| Crystal | Space group | Case | Functional | Result |
|---|---|---|---|---|
| C<sub>12</sub>H<sub>16</sub>Cu<sub>3</sub>N<sub>16</sub>O<sub>2</sub> | C2/m | - | r2SCAN+rVV10 | mean Bader basin volume V<sub>Bader</sub> of Cu 12.7 Å3; mean Bader basin volume V<sub>Bader</sub> of C 7.6 Å3; mean Bader basin volume V<sub>Bader</sub> of O 12.7 Å3; mean Bader basin volume V<sub>Bader</sub> of N 12.0 Å3; mean Bader basin volume V<sub>Bader</sub> of H 6.1 Å3 |
| CsRbTe<sub>5</sub> | Cm | - | r2SCAN+rVV10 | 44 component of the elastic stiffness tensor in Voigt notation 7.2 GPa; 55 component of the elastic stiffness tensor in Voigt notation 13.2 GPa; 66 component of the elastic stiffness tensor in Voigt notation 13.8 GPa; 15 component of the elastic stiffness tensor in Voigt notation -5.3 GPa; 25 component of the elastic stiffness tensor in Voigt notation -5.2 GPa; 35 component of the elastic stiffness tensor in Voigt notation 2.9 GPa |
| NaSbP<sub>2</sub>S<sub>6</sub> | P2<sub>1</sub>/c | 121Sb Mössbauer spectrum | r2SCAN meta-GGA | δ(Sb) relative to InSb -7.36 mm/s; Mössbauer quadrupole coupling of antimony 4.93 mm/s; Sb-site V<sub>zz</sub> -11.3 ×10²¹ V/m²; EFG asymmetry parameter η at the Sb site 0.08 |
| LaMnInS3 | P21/m | - | r2SCAN+rVV10 | Mn NQCC (absolute value) 34.4 MHz; highest Mn NQR frequency 9.45 MHz; In-site V<sub>zz</sub> -7.18 ×10²¹ V/m²; EFG asymmetry parameter η at the In site 0.35; In NQCC (absolute value) 134 MHz; highest In NQR frequency 22.1 MHz |
| LaPdZn<sub>3</sub> | Cmcm | - | r2SCAN meta-GGA | real part of the relative permittivity at 633 nm -11; imaginary part of the dielectric constant at a wavelength of 633 nm 20 |
| Cs<sub>3</sub>NbPoS<sub>3</sub> | R3m | - | r2SCAN+rVV10 | calculated band-gap energy 2.35 eV |
| Mg<sub>2</sub>Ir<sub>5</sub>BeB<sub>2</sub> | P4/mbm | - | r2SCAN meta-GGA | volume-normalised absorption cross-section of a small spherical particle in water over 400–700 nm 19 μm²/μm³; volume-normalised absorption cross-section of a small spherical particle in water over 700–1350 nm 6.9 μm²/μm³ |
| Mg4ZrRh5 | P4/mmm | - | r2SCAN meta-GGA | mean Bader basin volume V<sub>Bader</sub> of Mg 5.3 Å3; mean Bader basin volume V<sub>Bader</sub> of Zr 12.3 Å3; mean Bader basin volume V<sub>Bader</sub> of Rh 24.2 Å3 |